Simulation summary

Task: estimate the r²SCAN+D3(BJ) result for In substituting for Ge (next to 6 S) in GeSSe (space group P-3m1) (1 in 8).
Answer: lattice parameter along the a axis 3.528 angstrom, c 11.96 angstrom, average nearest-neighbor distance at the 6-coordinate dopant site 2.568 angstrom and relative change in mean atomic volume 0.906 %

Task: estimate the TPSS result for a (100)-oriented orthorhombic Ga2Al3P2As3 surface (space group Imm2) (4.0 Å thick film).
Answer: ionization potential (IP) 5.45 eV

Task: estimate the DFT (LDA) result for a neutral Al vacancy (VAl) (site 1 of 4) in monoclinic InAl4P5 (space group Cm) (30-atom simulation cell) (remark: doubtful: the moment doesn't fit the electron count, so bands are partly filled on this k-mesh).
Answer: net spin magnetization integrated over the cell 1.991 μ_B and largest on-site spin moment 0.489 μ_B

Task: estimate the DFT-r2SCAN result for CaMgF4 (space group P4/mmm).
Answer: density 3.328 g/cm3, mean nearest-neighbour (NN) spacing 2.212 angstrom, average distance d_avg from Ca to the 8 nearest atoms 2.307 angstrom and average distance d_avg from Mg to the 8 nearest atoms 2.193 angstrom

Task: estimate the GLLB-SC result for HfSSe (space group Cm) (remark: doubtful).
Answer: conduction-band effective mass 0.59 m_0

Q: What does DFT-PBE give for a substitutional Ge impurity at the Al site (GeAl) (next to 6 Al and 6 Zn) in monoclinic Zn2Al5 (space group C2/m) (dopant: Ge, 4%)?
A: The density of states within about 0.4 eV of the Fermi energy is 0.362 states/eV per atom.

Q: What does DFT-HSE06 give for cubic SnTe (remark: doubtful: the step to a band edge, which was taken from another method's bands, may not hold here)?
A: The calculated highest occupied to lowest unoccupied eigenvalue gap is 0.000 eV.

Task: estimate the PBE+D3(BJ) result for the (11-20) surface of Cd2SSe (space group P3m1) (4.3 Å film) (remark: doubtful: it includes the strain energy of another functional's geometry).
Answer: surface energy 0.40 J m⁻²

Task: estimate the DFT-PBE result for a (001)-oriented monoclinic SnSi2O6 surface (space group C2/c) (5.1 Å thick film).
Answer: mean nearest-neighbour (NN) spacing 1.697 angstrom, vertical distance between the film's topmost and bottommost nuclei 4.208 angstrom and shortest interatomic distance 1.579 angstrom

Task: estimate the SevenNet-l3i5 (machine-learned potential) result for rhombohedral GaBNSb (space group R3m).
Answer: mean atomic volume 15.1 Å³ per atom

Task: estimate the RPBE result for 4H-SiC.
Answer: calculated largest spacing between adjacent energy levels near the Fermi level 2.280 eV and calculated highest occupied to lowest unoccupied eigenvalue gap 2.280 eV
Measurements on it find a band gap of 3.26 eV (4H, indirect).

Q: What does HSE06@PBE give for the (100) surface of Li2AgSb (space group Cmcm) (8.1 Å film)?
A: The calculated bandgap energy is 0.76 eV.

Task: estimate the DFT (LDA) result for the (11-20) surface of LaYO3 (space group P3m1) (7.6 Å film) (remark: doubtful: it includes the strain energy of another functional's geometry).
Answer: surface energy 1.27 J m⁻²

Q: What does DFT-PBE give for the (11-20) surface of AlB2P3 (space group P3m1) (8.5 Å film)?
A: The surface energy is 0.83 J m⁻².

Task: estimate the DFT-PBEsol result for D03 Fe3Al.
Answer: lattice parameter along the a axis 5.660 angstrom
As measured, it has a = 5.78 Å (DO3, quoted for 25-35 at.% Al).

Q: What does DFT-PBE give for CsCl-type TiOs (remark: doubtful)?
A: The average band velocity magnitude at E_F is 6.432 10⁵ m/s.